Within DFT (r2SCAN), TiRu3O8 [Immm] is found to have a G-modulus of 102 GPa and a modulus of elasticity of 270 GPa.
Within r2SCAN+U, Li3Ni5O10 [P1] is found to have a G-modulus of 62 GPa and a modulus of elasticity of 157 GPa.